compound	space group	case	functional	remark	result
Sc4RhPd2In	#166	-	r2SCAN	-	density of electronic states g(E) within roughly 0.4 eV on either side of the Fermi level 0.583 states/eV per atom
Mg3AgIn	#221	-	PBEsol	-	density of electronic states g(E) within roughly 0.4 eV on either side of the Fermi level 0.333 states/eV per atom
SrLa3Al8	#8	-	MS0	-	density of electronic states g(E) within roughly 0.4 eV on either side of the Fermi level 0.526 states/eV per atom
B2 NiAl	-	vanadium on the Ni site, 1 in 16	HSE06	-	density of electronic states g(E) within roughly 0.4 eV on either side of the Fermi level 0.346 states/eV per atom
Y2Ni4CuAs3	#115	neutral antisite Ni on the As sublattice (NiAs) (5-fold site), 30-atom cell	PBEsol	doubtful: the average over energy may be far from the value at the Fermi level itself, and can even change the other way	density of electronic states g(E) within roughly 0.4 eV on either side of the Fermi level 0.641 states/eV per atom
Sc3TaPt12	#123	neutral O in an interstitial position (O_i), 32-atom cell	PBEsol	-	density of electronic states g(E) within roughly 0.4 eV on either side of the Fermi level 0.487 states/eV per atom
Ca3Pd2Ag7	#12	-	HSE06	-	density of electronic states g(E) within roughly 0.4 eV on either side of the Fermi level 0.329 states/eV per atom
TiTaPtAl3	#38	Au on the Pt site (AuPt), 1 in 6	HSE03	-	density of electronic states g(E) within roughly 0.4 eV on either side of the Fermi level 0.341 states/eV per atom
Ba3TaSn2O9	P4/mmm	neutral Ta interstitial, 30-atom cell	PBEsol	-	density of electronic states g(E) within roughly 0.4 eV on either side of the Fermi level 0.087 states/eV per atom
BaMgAu2Zn2	#12	neutral Zn vacancy defect (VZn), 24-atom cell	HSE06	-	density of electronic states g(E) within roughly 0.4 eV on either side of the Fermi level 0.377 states/eV per atom
Ca4Ag3AuPb8	#121	-	r²SCAN+SOC	-	density of electronic states g(E) within roughly 0.4 eV on either side of the Fermi level 0.450 states/eV per atom
ordered HfSi0.5Ge0.5	#123	-	PBEsol	-	density of electronic states g(E) within roughly 0.4 eV on either side of the Fermi level 0.285 states/eV per atom; Voigt–Reuss–Hill shear modulus 45.09 GPa; Hill Young's modulus EH 121.0 GPa; mixing energy relative to HfSi and HfGe in the Fm-3m structure 2.072 meV/atom; ν_VRH 0.341; longitudinal sound speed in the polycrystalline material 4.334 km s⁻¹
ordered YHf0.5Zr0.5Zn6	#187	-	r2SCAN	-	density of electronic states g(E) within roughly 0.4 eV on either side of the Fermi level 0.405 states/eV per atom; mixing energy relative to YZrZn6 and YHfZn6 in the P-6m2 structure 0.008 meV/atom
TiMoS2Te2	#187	-	rev-vdW-DF2	-	density of electronic states g(E) within roughly 0.4 eV on either side of the Fermi level 0.632 states/eV per atom; spin polarization P close to the Fermi level 8.68 %; maximum atom-resolved spin moment 0.176 μ_B
ZrCoZn4	#51	-	HSEsol	-	density of electronic states g(E) within roughly 0.4 eV on either side of the Fermi level 0.327 states/eV per atom
TiSn3S6Te2	#156	-	OFR2	doubtful	density of electronic states g(E) within roughly 0.4 eV on either side of the Fermi level 0.277 states/eV per atom
L12 TiIr3	#221	Sc on the Ti site (ScTi), 1 in 8	r2SCAN	-	density of electronic states g(E) within roughly 0.4 eV on either side of the Fermi level 0.739 states/eV per atom
PdAu5In2	#55	-	PBEsol	-	density of electronic states g(E) within roughly 0.4 eV on either side of the Fermi level 0.363 states/eV per atom
Mg11YCu	#12	Li on the Mg site (LiMg) (next to 1 Cu, 9 Mg and 2 Y), 2.27% Li	HSE06	doubtful	density of electronic states g(E) within roughly 0.4 eV on either side of the Fermi level 0.426 states/eV per atom
Ni4Ag3In3	#164	-	r²SCAN+SOC	-	density of electronic states g(E) within roughly 0.4 eV on either side of the Fermi level 0.555 states/eV per atom
MgRuFeP2	#119	neutral Ru vacancy defect (VRu), 25-atom cell	r2SCAN	-	density of electronic states g(E) within roughly 0.4 eV on either side of the Fermi level 0.531 states/eV per atom
Sr2PdCuAs2	P-6m2	neutral As-on-Cu antisite, 24-atom cell	PBEsol	doubtful	density of electronic states g(E) within roughly 0.4 eV on either side of the Fermi level 0.260 states/eV per atom
CaCuIn2	Cmcm	Sr substituting for Ca, 1 in 8	PBEsol	-	density of electronic states g(E) within roughly 0.4 eV on either side of the Fermi level 0.344 states/eV per atom
5H-CaAlSi	-	As on the Si site (AsSi) (site 3 of 3), 1 in 20	MS-B86bl	-	density of electronic states g(E) within roughly 0.4 eV on either side of the Fermi level 0.310 states/eV per atom
Zr4MoIn3	#123	neutral antisite Zr on the Mo sublattice (ZrMo), 32-atom cell	r2SCAN	-	density of electronic states g(E) within roughly 0.4 eV on either side of the Fermi level 0.653 states/eV per atom
Zr2CS MAX phase	-	neutral S vacancy defect (VS), 32-atom cell	PBEsol	doubtful: the average over energy may be far from the value at the Fermi level itself, and can even change the other way	density of electronic states g(E) within roughly 0.4 eV on either side of the Fermi level 0.271 states/eV per atom
Nb4W5Mo	P4/mmm	-	LDA (VWN)	-	density of electronic states g(E) within roughly 0.4 eV on either side of the Fermi level 0.577 states/eV per atom
CaAuAl4Ge2	R-3m	-	PBEsol	-	density of electronic states g(E) within roughly 0.4 eV on either side of the Fermi level 0.199 states/eV per atom
Co8CuIrAl10	P2/m	-	PBEsol	-	density of electronic states g(E) within roughly 0.4 eV on either side of the Fermi level 0.477 states/eV per atom; mixing energy relative to Co4CuAl5 and Co4IrAl5 in the R-3m structure -0.930 meV/atom
Nb5Te	Cmmm	neutral Te vacancy, 24-atom cell	SCAN	-	density of electronic states g(E) within roughly 0.4 eV on either side of the Fermi level 0.901 states/eV per atom
Ta3Co	Pm-3n	Au substituting for Co, 1 in 8	optB88-vdW	-	density of electronic states g(E) within roughly 0.4 eV on either side of the Fermi level 0.872 states/eV per atom
YScZn6	P4/mmm	Li substituting for Zn (next to 2 Sc, 2 Y and 10 Zn), 1 in 24	PBEsol	-	density of electronic states g(E) within roughly 0.4 eV on either side of the Fermi level 0.290 states/eV per atom